Computed values

At the GGA-PBEsol level, ordered Sr₀.₅Ca₀.₅TiO₃ in I4̄2m (biaxially strained by -1.6% in the (001) plane) shows a strain energy of 6.245 meV atom⁻¹ and an average in-plane stress (σ_xx + σ_yy)/2 (tensile > 0) of -5.333 GPa.
According to GFN1-xTB (tight binding), rock-salt AgCl (biaxially strained by -3% in the (111) plane) has a strain energy of 1.715 meV atom⁻¹ and an average in-plane stress (σ_xx + σ_yy)/2 (tensile > 0) of -0.410 GPa.
According to LDA, rutile-type SiO₂ (ε_[110] = -1.2%, uniaxial) has a strain energy of 2.205 meV atom⁻¹ and a stress along the uniaxial loading direction (positive for tension) of -7.777 GPa.
At the GFN1-xTB (tight binding) level, Co₄NiSi₁₀ in R3̄m (+2.4% (101̄0) biaxial strain, out-of-plane dimension fixed) shows a strain energy of 15.18 meV atom⁻¹ and an average in-plane stress (σ_xx + σ_yy)/2 (tensile > 0) of 6.718 GPa.